First-principles data

1. InGaZnO4 (amorphous, bare surface), Xe atom (bonded to Zn of the surface) of reacted XeF2 (split into Xe (on Zn) and 2 × F (on Ga)), coverage 0.86 per nm²: r2SCAN ΔSCF on r2SCAN+rVV10 geometries (remark: its lab check passed, but had no case like this; one small patch, and a learned potential made the glass; other products may be lower) core-level Xe 3d5/2 binding energy (from the vacuum level of the adsorbate-free surface, calibrated to one measured line) 676.67 eV